Within r2SCAN meta-GGA, the (10-10) surface of rhombohedral Pd2H3 (space group #167) is found to have a vacuum work function of 4.96 eV.
The (001) surface of Ca6Ta7N14 (space group P-1) was studied in r2SCAN meta-GGA, where its vacuum work function equals 3.07 eV.
Within r2SCAN+rVV10, the (211) surface of tetragonal SnZr5Te2 (space group #140) is found to have a vacuum work function of 3.81 eV.
Within r2SCAN meta-GGA, the (110) surface of orthorhombic CoWZr (space group #74) is found to have a vacuum work function of 3.91 eV.
The (121) surface of orthorhombic MnCeO3 (space group #62) was studied in r2SCAN meta-GGA, where its vacuum work function equals 3.98 eV.
Within r2SCAN meta-GGA, the (31-1) surface of monoclinic Ti3LiO4 (space group #12) is found to have a vacuum work function of 1.97 eV.
Within DFT (PBEsol), the (110) surface of tetragonal PdBa2 (space group #123) is found to have a vacuum work function of 2.53 eV.
Within r2SCAN meta-GGA, the (100) surface of Bi2In3O8 (space group C2/m) is found to have a vacuum work function of 4.80 eV.
The (02-21) surface of trigonal TcMo (space group #164) was studied in r2SCAN+rVV10, where its vacuum work function equals 4.00 eV.
Within r2SCAN meta-GGA, the (100) surface of tetragonal FeMo8Ta (space group #83) is found to have a vacuum work function of 4.14 eV.
The (110) surface of L10 ZnPd (space group #123) was studied in r2SCAN meta-GGA, where its vacuum work function equals 4.40 eV.
Within r2SCAN meta-GGA, the (010) surface of Ho2Ir (space group Pnma) is found to have a vacuum work function of 2.95 eV.
Within r2SCAN meta-GGA, the (411) surface of tetragonal Sn2GaTa5 (space group #140) is found to have a vacuum work function of 4.22 eV.
Within r2SCAN+rVV10, the (131) surface of orthorhombic GaCuBa4N4 (space group #65) is found to have a vacuum work function of 2.31 eV.
Within r2SCAN meta-GGA, the (133) surface of monoclinic Hf6Sc8ZnN15 (space group #12) is found to have a vacuum work function of 2.06 eV.
Within r2SCAN meta-GGA, the (001) surface of tetragonal Tc4WSi3 (space group #140) is found to have a vacuum work function of 4.53 eV.
The (130) surface of orthorhombic NbTi2C2N (space group #71) was studied in r2SCAN meta-GGA, where its vacuum work function equals 3.40 eV.
The (112) surface of orthorhombic W2TaB (space group #59) was studied in r2SCAN meta-GGA, where its vacuum work function equals 4.53 eV.
The (110) surface of orthorhombic NiReTaB2 (space group #44) (spin-paired calculation) was studied in DFT (PBEsol), where its vacuum work function equals 5.07 eV.
Within r2SCAN+rVV10, the (110) surface of La3Ag (space group Pm-3m) is found to have a vacuum work function of 2.72 eV.
Within DFT (PBEsol), the (201) surface of Sc2AlSi2 (space group P4/mbm) is found to have a vacuum work function of 4.08 eV.
The (114) surface of orthorhombic Ga4Au4Ba3 (space group #71) was studied in r2SCAN meta-GGA, where its vacuum work function equals 2.92 eV.
The (10-12) surface of CoSn-type TlPt was studied in r2SCAN meta-GGA, where its vacuum work function equals 4.22 eV.
Within r2SCAN meta-GGA, the (10-11) surface of LaGa2 (space group P6/mmm) is found to have a vacuum work function of 3.63 eV.
Within r2SCAN meta-GGA, the (10-12) surface of hexagonal ordered Ba0.5Ca0.5Ga2 (space group #191) is found to have a vacuum work function of 3.09 eV.
Within r2SCAN+rVV10, the (01-12) surface of trigonal Sb4AsTe4 (space group #164) is found to have a vacuum work function of 4.48 eV.
The (110) surface of cubic IrNiY2 (space group #225) (spin-paired calculation) was studied in r2SCAN meta-GGA, where its vacuum work function equals 3.33 eV.
Within r2SCAN meta-GGA, the (210) surface of orthorhombic CuTaSi (space group #62) is found to have a vacuum work function of 4.70 eV.
The (0001) surface of hexagonal AuMg2 (space group #180) was studied in r2SCAN meta-GGA, where its vacuum work function equals 4.01 eV.
Within r2SCAN meta-GGA, the (211) surface of cubic W3V (space group #225) is found to have a vacuum work function of 4.21 eV.
The (010) surface of orthorhombic Pb3Ac (space group #63) was studied in r2SCAN meta-GGA, where its vacuum work function equals 4.06 eV.
The (01-11) surface of trigonal V2CH (space group #164) was studied in r2SCAN meta-GGA, where its vacuum work function equals 4.18 eV.